Si, (Fe_{i} + Au_{Si}) complex, charge -1, spin 2, about Cs symmetry, nucleus: Fe with 9 Si at 2.41 to 2.88 Å and 1 Au at 2.53 Å, part of the defect and with the most spin
functional: HSE
remark: transition-metal guests' couplings missed their lab check; the ground state is unsure; the orbital term is left out, and may be large
⁵⁷Fe hyperfine principal value of smallest magnitude: -1.96 MHz
⁵⁷Fe hyperfine principal value of intermediate magnitude: -7.14 MHz
principal ⁵⁷Fe hyperfine coupling constant of largest magnitude: -9.35 MHz
core-electron contribution to the iron-57 contact hyperfine constant: -24.2 MHz